Within BEEF-vdW, O substituting for F (next to 8 F, 1 La, 1 Na and 2 Sr) in NaSrLaF6 (space group P3) (8.33% O) is found to have a calculated largest spacing between adjacent energy levels near the Fermi level of 3.550 eV and a calculated energy gap between occupied and unoccupied states of 1.175 eV.

Within DFT (r2SCAN), Cd substituting for Ag in Mg4PdAg2 (space group R-3m) (1 in 8) is found to have a near-Fermi-level density of states (DOS, window half-width ≈ 0.4 eV) of 0.303 states/eV per atom.